{"formula": "AgAl15O24", "sg": "R3, #146", "case": "neutral O vacancy (V_O), oxygen-rich environment", "xc": "r2SCAN meta-GGA", "defect formation energy [eV]": 2.10}
{"formula": "Lu2CdSe4", "sg": "Pnma, #62", "xc": "r2SCAN+rVV10", "magnetic moment [Bohr magnetons per atom]": 0.00}